First-principles data

r2SCAN run on SrCaN (R3m, No. 160) finished: resistivity ρ at 300 K = 9.8 μΩ cm